DFT results

[DFT (r2SCAN)] m-hafnium dioxide, boron interstitial, charge state +1 (remark: such values missed their lab check, which had only other elements; the frozen core may make Hf's shifts 10 to 20% too large): ΔE_B(Hf 4f) w.r.t. perfect bulk (initial-state approx., 1 atom, 2.4 Å from defect center) = -0.30 eV, ΔE_B(Hf 4f) w.r.t. perfect bulk (initial-state approx., 1 atom, 2.6 Å from defect center) = 0.46 eV, ΔE_B(Hf 4f) w.r.t. perfect bulk (initial-state approx., 1 atom, 2.7 Å from defect center) = 0.43 eV, ΔE_B(Hf 4f) w.r.t. perfect bulk (initial-state approx., 1 atom, 2.9 Å from defect center) = 0.38 eV, initial-state ΔE_B(Hf 4f), defective minus perfect crystal, for a single atom 3.1 Å from the defect centre (lower signed value of 2 site types there) = 0.19 eV, Hf 4f BE shift vs. defect-free bulk in the initial-state approximation (single atom 3.1 Å from the defect centre, higher-valued of 2 environments at this distance) = 0.48 eV
[DFT (r2SCAN)] HfZrO4 (Pc), F on O's site next to Si on Hf's site, polar orthorhombic phase, Hf and Zr in alternate (001) planes, charge -1, on the O site with 2 Hf at 2.13 to 2.25 Å and 2 Zr at 2.13 to 2.26 Å (remark: such values missed their lab check, which had only other elements; the frozen core may make Hf's shifts 10 to 20% too large): ΔE_B(Hf 4f) w.r.t. perfect bulk (initial-state approx., 1 atom, 2.7 Å from defect center) = -0.24 eV, ΔE_B(Hf 4f) w.r.t. perfect bulk (initial-state approx., 1 atom, 3.9 Å from defect center) = -0.48 eV